DFT results

With HSE06+rVV10 on r²SCAN+rVV10 geometries, we obtain for one Cu atom on free-standing monolayer 1H-MoSe2 with one Se vacancy in the upper face (where it lands from above, in a periodic sheet of 80 atoms) a HOMO energy relative to the vacuum level on the atom's side of -5.24 eV and a LUMO energy referenced to vacuum at the atom-bearing face of -4.38 eV. Calculations on the etch step *PtF4 + *F → PtF5(g) (the Pt is an adatom, and takes F from the terrace) on Pt(111) with 3.7×10¹⁴ F/cm² on its terrace (in-plane supercell area: 1.07 nm2) with rev-vdW-DF2//r²SCAN+rVV10 (remark: not checked against measurements; its electronic state is in doubt; other bonds change too) yield a forward activation energy of 1.08 eV and a reverse activation energy from the adsorbed products of 1.05 eV. With DFT-HSE06, we obtain for interstitial H in amorphous In-Zn oxide (In:Zn = 5:1) (Fermi level at the conduction band minimum, against ½H2) (remark: a learned potential made the glass; the activation energy is too high, to judge by measurements) a SD over samples of E_f,min + Em,LR, q = +1 of 0.11 eV. With PBE0-D3(BJ)/SMD//B3LYP-D4 with no outer waters, we obtain for the aqueous conversion of [Ag(C3H4N2)(OH)] (linear, singlet, ligand bound by 1 ring N, protonated at ring N) to [Ag(C3H3N2)(H2O)] (linear, singlet, ligand bound by 1 ring N) (balanced by liquid water; ligand, in any protonation state: pyrazole) (remark: not checked against measurements) a standard Gibbs energy change at 25 °C of 10.3 kJ/mol. With detailed balance with unit sticking on r²SCAN+rVV10//rev-vdW-DF2, we obtain for NiCl2 adsorbed on δ-Ni2Si(100) (b < a < c setting) with Ni termination (remark: the same calculation in rev-vdW-DF2 missed its lab check on binding energies) a base-10 logarithm of the desorption rate constant in s⁻¹ at 200 °C of -21.6, a base-10 logarithm of the desorption rate constant in s⁻¹ at 300 °C of -14.9 and a base-10 logarithm of the desorption rate constant in s⁻¹ at 400 °C of -10.2. With B2GP-PLYP-D3(BJ)//ωB97X-D3(BJ), we obtain for gaseous Sn(OH)(Me-amd) (name: (N,N'-dimethylacetamidinato)(hydroxo)tin) (remark: not checked against measurements) a vertical ionisation energy (VIE) of 8.00 eV, an IP_ad of 7.49 eV, an adiabatic electron affinity (rearranged anion) of 0.18 eV and a vertical detachment energy of the rearranged anion of 1.23 eV. With ωB97M-V/C-PCM//B3LYP-D4 with no outer waters, we obtain for the aqueous equilibrium [TaO(OH)4(H2O)]⁻ + C2H2O4 ⇌ [Ta(C2O4)(OH)4]⁻ + 2 H2O (ligand, in any protonation state: oxalate) (remark: not checked against measurements, and ωB97M-V/SMD's mean absolute error on binding constants is 8.1 log units) a log K value for the reaction at 25 °C of 20.0. With r²SCAN with semicore states, we obtain for an O atom (bonded to 2 In and 1 Ga at 1.90 to 2.06 Å) in amorphous indium-gallium oxide (1:1 In:Ga) (melt-quench model no. 2, without defects) (remark: such values missed their lab check; a learned potential made the glass) a ¹⁷O quadrupolar coupling constant C_Q of 5.77 MHz. With DFT-HSE06, we obtain for SrMg intermetallic (Pm-3m, No. 221) (after r2SCAN structural relaxation) a ⟨vF⟩ of 7.32 ×10⁵ m/s. Calculations on brittle cleavage on a (111) plane containing an interstitial hydrogen layer in Cu (Fm-3m, No. 225) (H coverage 4.52 atoms nm⁻² or 1 per 4 primitive 1×1 cells, no net cell charge, cleavage through a 2.06 Å interlayer gap, H on the relaxed free surface after separation) with DFT-r2SCAN yield a partial charge on hydrogen from Bader analysis of -0.29 e, a minimum H-Cu distance of 1.719 Å and a z(H) − z(topmost host atom) of 0.91 Å. Calculations on the gas-phase dissociative electron attachment e⁻ + SiH(NHtBu) → SiH⁻ + NHtBu with ωB97M-V//ωB97X-D3(BJ) (remark: not checked against measurements) yield an Eth (thermochemical, 0 K) of 3.25 eV. With PBE0-D3(BJ), we obtain for the gas-phase reaction SeH(CF3) → SeH + CF3 a reaction enthalpy for bond cleavage at 298 K of 258.7 kJ/mol and an entropy of reaction, ΔS_rxn (T = 298 K, P = 1 bar) of 149 J/(mol K). Calculations on Sc-doped wurtzite GaN with Sc on 8.33% of cation sites ((0001) film, biaxial strain ε = -2%, one quasi-random cation arrangement in a Ga44Sc4N48 cell) with DFT-PBEsol (remark: not checked against measurements) yield a piezoelectrically stiffened longitudinal sound velocity along the c axis of 7.97 km/s. With TASK, we obtain for Au2InGa2 intermetallic (P63/mmc, No. 194) (remark: not checked against measurements) a (ρ₀λ)_a, constant mean free path of 10.4 ×10⁻¹⁶ Ω m², a ρ₀λ product along c (constant mean free path approximation) of 20.2 ×10⁻¹⁶ Ω m² and a directionally averaged resistivity–mean free path product, constant-λ approximation of 12.4 ×10⁻¹⁶ Ω m². With unimolecular rate theory on r²SCAN-D4//PBE0-D3(BJ), we obtain for gaseous SiH3OC(CF3)(CHC(CF3)(O)) (at 10 Pa with 100 Pa N2 as the bath gas) (remark: the same calculation in ωB97M-V missed its lab check on main-group rates; faster routes may be missing) a log₁₀ k_uni,tot (s⁻¹), upper bound for one-step decomposition at T = 100 °C of -5.8, a log₁₀ k_uni,tot (s⁻¹), upper bound for one-step decomposition at T = 200 °C of -1.2, a log₁₀ k_uni,tot (s⁻¹), upper bound for one-step decomposition at T = 300 °C of 1.7, a log₁₀ k_uni,tot (s⁻¹), upper bound for one-step decomposition at T = 400 °C of 3.8 and a T at which k_uni,max = 0.01 s⁻¹ (upper bound, all one-step unimolecular decomposition channels) of 180 °C. With PBE0-D3(BJ)//ωB97X-D3(BJ), we obtain for the SiOF⁺ + F + 2e⁻ channel in electron ionization of gaseous SiOF2 (remark: not checked against measurements) an Eth (thermochemical, 0 K) of 16.19 eV. Calculations on the gas-phase dissociative ionization e⁻ + SiFBr2I → SiFBr2⁺ + I + 2 e⁻ with CCSD(T)//ωB97X-D3(BJ) (remark: not checked against measurements) yield an Eth (thermochemical, 0 K) of 10.96 eV. Calculations on slip by 1/2[1-10] on (111) in Si (Fd-3m) (in the shuffle set, under 3% compressive strain along the plane's normal, counting the work against that constant stress) with LDA on r²SCAN geometries (remark: not checked against measurements) yield an unstable SFE with both in-plane and out-of-plane relaxation of 1276 mJ/m². With RPBE at r²SCAN's lattice, we obtain for the fluorine-hydrogen pair (F_O–H_i) in hafnium zirconium oxide HfZrO4 (Pc, No. 7) (polar ortho. phase, Hf and Zr (001) planes stacked alternately, O site of coordination number 3, net charge -2, C1 defect symmetry) a smallest bond length r(H–Zr) at the defect centre (96-site cell, one-point Brillouin-zone sampling) of 1.912 Å and a bond length r(F–Hf) at the defect centre (96-site cell, one-point Brillouin-zone sampling) of 2.196 Å. With harmonic transition-state theory on RPBE//rev-vdW-DF2, we obtain for the elementary step Mo(OH)* + H* → Mo* + H2O* on Mo3Si(110) with Si termination (remark: the saddle is only one stage's, and another may be higher; DFT didn't follow the whole path) a log10(kf/s⁻¹) at 200 °C, per site at unit coverages of -4.5, a log10(kf/s⁻¹) at 300 °C, per site at unit coverages of -1.5, a log10(kf/s⁻¹) at 400 °C, per site at unit coverages of 0.6 and a log10 of the backward rate constant in site⁻¹ s⁻¹ at 300 °C and unit coverages of 7.2. Calculations on the reaction O-H* + AsH3 → O-AsH2* + H2 on amorphous HfO2 film surface with an areal OH density of 6.7/nm² (1.19 nm² periodic slab model) with optB88-vdW//r²SCAN+rVV10 (remark: not checked against measurements; one patch of a glass that a learned potential made) yield a reaction energy with the products still adsorbed, referenced to the separated reactants of 0.20 eV, a net reaction energy with reactants and products at infinite separation of 0.30 eV and an energy of desorption of the volatile product of 0.11 eV. With rev-vdW-DF2, we obtain for atomic Mo adsorbed on Si-terminated Mo5Si3(110) (remark: this method missed its lab check) a ΔEf (reference: Mo(s)) of 1.62 eV. With DFT-r2SCAN, we obtain for a Zn atom (with a share of the trapped electrons; neighbours O at 1.94, 2.06 and 2.33 Å; nearest metal Zn at 2.44 Å; 2.71 Å from the defect) at interstitial H (charge -1; as a hydroxyl; nearest metals Zn at 2.2 Å, Zn at 2.4 Å, Zn at 2.4 Å, In at 2.6 Å and Zn at 2.7 Å) in amorphous indium-zinc oxide (1:3 In:Zn) (remark: not checked against measurements; a learned potential made the glass; it may ionize in a larger cell; metals trap two of the electrons, and in HSE06 such forms are almost never as stable as charge +1; includes a lasting rearrangement of the glass; without the cell's charged background, about 0.2 eV higher per unit of positive charge; with the core hole its sign may differ) an initial-state Zn 1s binding energy relative to the average for zinc in the defect-free film of 0.76 eV and an initial-state chemical shift of the Zn 1s XPS binding energy from the same atom's defect-free value of 0.88 eV. With DLPNO-CCSD(T)/CBS//B3LYP-D4 plus ωB97M-V/SMD solvation, we obtain for the aqueous reaction CH3COOH + Si(OH)3(OAl(OH)2(H2O)) → Al(OH)2(OC(O)(CH3))(H2O) + Si(OH)4 (undissociated solutes at 1 mol L⁻¹ in pure water, no explicit solvent molecules) (remark: checked against only a few measurements) a G(products) − G(reactants) at 25 °C of 9.9 kJ/mol.